Calculated properties

HSE06 run on C16H13NO2 (space group No. 2) finished: calculated electronic band gap = 4.38 eV